Calculated properties

| Formula | Space group | Case | Functional | Result |
|---|---|---|---|---|
| Fe2Co2PdPtMnNi | R3m | - | DFT (PBE) | net spin moment 1.7 μ_B/atom |
| Mg3ZnO4 | P4/mmm, no. 123 | at 20 GPa | DFT (PBEsol) | lattice parameter along the a axis 2.895 angstrom; unit cell dimension c 8.180 angstrom; calculated density 4.899 g/cm³; mean nearest-neighbour distance 2.035 angstrom; minimum distance from O to its nearest neighbors 2.019 angstrom; maximum first-shell O–neighbour separation r_max 2.071 angstrom |